Simulation summary

Calculations on beta-GaS (P6_3/mmc) (initially P63/mmc) with DFT-LDA (remark: doubtful: it includes the strain energy of another functional's geometry) yield an energy relative to the P-6m2 structure of 0.08 meV/atom.

Calculations on orthorhombic SrCaO2 (Pnma) with LDA (VWN) (remark: doubtful: it includes the strain energy of another functional's geometry) yield an energy relative to the P-6m2 structure of -17.21 meV/atom.

Calculations on trigonal GaScN2 (P3m1) with MACE-MPA-0 (machine-learned potential) yield an energy relative to the P-6m2 structure of -38.58 meV/atom.

With MACE-MPA-0 (machine-learned potential), we obtain for tetragonal InAlN2 (P-4m2) an energy relative to the P-6m2 structure of -323.4 meV/atom.